orthorhombic ordered Sn0.125Si0.375Ge0.5 in Fmm2 by r²SCAN => energy of mixing from SnGe and SiGe in the Pmma structure 21.95 meV/atom